{"formula": "SiO2/Si(110)", "case": "Si atom (bonded to 2 O at 1.62 Å and 2 Si at 2.32 to 2.35 Å; bonded to the added O; 1.0 Å into the Si from the interface) at interstitial O (charge 0; 0.3 Å into the Si from the interface) in a stack", "xc": "r²SCAN ΔSCF on HSE06 geometries", "remark": "atoms' shifts narrowly missed their lab check; one small model of the interface; the frozen core made Si's shifts 12% too large in test molecules", "core-level Si 2p binding-energy shift (relative to the same atom without the defect) [eV]": 0.57}
{"formula": "4H-silicon carbide", "case": "Ti atom occupying a Si lattice site paired with a C vacancy, 4H polytype, charge +2, on the C site with 4 Si at 1.88 to 1.90 Å and the Si site with 4 C at 1.88 to 1.89 Å, atom: Si with 3 C at 1.84 to 1.86 Å, 2.0 Å from the defect", "xc": "HSE06 ΔSCF on r²SCAN geometries", "remark": "such values missed their lab check; the frozen core may make Si's shifts 10 to 20% too large", "core-level Si 2p binding-energy shift (relative to the same site in the perfect crystal) [eV]": 1.04, "core-level Si 2p binding-energy shift (relative to the mean over Si's sites in the perfect crystal) [eV]": 1.05}
{"formula": "SiO2/GaN(1-100)", "case": "Si atom (bonded to 3 O at 1.65 to 1.67 Å and 1 Si at 2.44 Å; 1.3 Å from the defect's centre; 5.7 Å into the amorphous SiO2 from the interface) at an O vacancy (charge 0; 5.5 Å into the amorphous SiO2 from the interface) in a stack", "xc": "HSE06 ΔSCF", "remark": "atoms' shifts narrowly missed their lab check; one small model of the interface; the frozen core made Si's shifts 12% too large in test molecules", "core-level Si 2p binding-energy shift (relative to the same atom without the defect) [eV]": -0.50}
{"formula": "SiO2/Si3N4 interface", "case": "Si atom (bonded to 2 O at 1.60 to 1.62 Å and 2 N at 1.67 to 1.80 Å; bonded to the added O; 0.8 Å into the amorphous Si3N4 from the interface) at a Si dangling bond (backed by two N and one O) with added O (charge -1; 0.1 Å into the amorphous Si3N4 from the interface) in a stack", "xc": "HSE06 ΔSCF", "remark": "atoms' shifts narrowly missed their lab check; one small model of the interface; a lower structure may be missing; the frozen core made Si's shifts 12% too large in test molecules", "core-level Si 2p binding-energy shift (relative to the mean line inside the amorphous Si3N4 without the defect) [eV]": 0.18}